ωB97M-V//ωB97X-D3(BJ) run on gaseous TeHMe, name: hydrido(methyl)tellurium (remark: the ion is at best metastable) finished: Te 5p share of the extra electron's orbital in the fragmented anion = 99 %, root-mean-square radius of the extra electron's orbital in the fragmented anion = 1.7 Å